Calculated properties

r²SCAN gives Hf3GaN2 (hafnium gallium nitride) in Immm, No. 71 a DOS near E_F (about ±0.2 eV) of 0.267 states/eV per atom.
r2SCAN+SOC gives RbK3N4F2 in Cm, No. 8 a DOS near E_F (about ±0.2 eV) of 0.470 states/eV per atom.
HSEsol gives TiVSi (titanium vanadium silicide) in P4/nmm, No. 129 (uniaxial strain ε = +2% along [100]) a DOS near E_F (about ±0.2 eV) of 0.385 states/eV per atom, an E_strain of -2.054 meV atom⁻¹ and a longitudinal stress in uniaxial tension (+) or compression (−) of -1.393 GPa.
r²SCAN predicts that the Sr-Au compound SrAu5 in P6/mmm, No. 191 (remark: doubtful) has a DOS near E_F (about ±0.2 eV) of 0.386 states/eV per atom.
r2SCAN+rVV10 predicts that CsAuAlF6 (cesium gold aluminum fluoride) in C2, No. 5 has a DOS near E_F (about ±0.2 eV) of 0.609 states/eV per atom.
LDA predicts that Pd2B (palladium boride) in C2/m, No. 12 (in the unit cell of Ni2B) has a DOS near E_F (about ±0.2 eV) of 0.232 states/eV per atom.
HSE06 gives ZrTa2C (zirconium tantalum carbide) in P63/mmc, No. 194 (in the unit cell of ZrW2C) a DOS near E_F (about ±0.2 eV) of 0.657 states/eV per atom.
HSE06 gives the Sr-Co-Sn compound SrCo2Sn2 in I4/mmm, No. 139 a DOS near E_F (about ±0.2 eV) of 0.256 states/eV per atom.
PBEsol gives Fe2P-type dipalladium silicide a DOS near E_F (about ±0.2 eV) of 0.205 states/eV per atom.
LDA predicts that the Zr-Mo-Pd compound Zr2MoPd in Fm-3m, No. 225 has a DOS near E_F (about ±0.2 eV) of 0.473 states/eV per atom, a G_Hill of 68.12 GPa, an E_Hill of 181.0 GPa, a stiffness matrix element C11 of 272.3 GPa, a stiffness matrix element C12 of 127.3 GPa and a stiffness matrix element C44 of 65.35 GPa.
AM05 gives the Ba-Sc-Mg compound BaScMg in Imma, No. 74 a DOS near E_F (about ±0.2 eV) of 1.677 states/eV per atom.
r2SCAN+SOC gives In2GaAs2Sb in P3m1, No. 156 (uniaxial strain ε = -0.8% along [0001]) a DOS near E_F (about ±0.2 eV) of 0.030 states/eV per atom, an E_strain of 0.551 meV atom⁻¹ and a longitudinal stress in uniaxial tension (+) or compression (−) of -0.768 GPa.
r²SCAN gives the Ni-Al compound NiAl4 in R-3m, No. 166 a DOS near E_F (about ±0.2 eV) of 0.389 states/eV per atom, an isotropically averaged Drude plasma energy of 7.906 eV, an in-plane Drude plasma frequency of 7.568 eV, an ω_p ∥ c of 8.542 eV, a direction-averaged ρλ of 8.292 10⁻¹⁶ Ω m² and a (ρλ)_ab of 9.088 10⁻¹⁶ Ω m².
WC predicts that SrAgIrGe2 in I-4m2 has a DOS near E_F (about ±0.2 eV) of 0.541 states/eV per atom.
PBEsol predicts that CaCo2Si2 in I4/mmm (+2.4% biaxial strain in the (001) plane) has a DOS near E_F (about ±0.2 eV) of 0.541 states/eV per atom, an E_strain of 13.78 meV atom⁻¹ and a direction-averaged in-plane stress σ_ip (positive for tension) of 5.847 GPa.
HISS+SOC gives ZrRu3B (zirconium ruthenium boride) in Pm-3m, No. 221 a DOS near E_F (about ±0.2 eV) of 0.240 states/eV per atom, a G_Hill of 184.9 GPa, an E_Hill of 454.8 GPa, a stiffness matrix element C11 of 583.5 GPa, a stiffness matrix element C12 of 128.6 GPa and a stiffness matrix element C44 of 161.0 GPa.